RPBE run on In₂SbSe (111) (P4/mmm, no. 123) finished: surface energy per unit area = 0.19 J/m²